Calculated properties

CGe2Si4Sn (Cm) by DFT (LDA) -> volume 19.2 Å^3/atom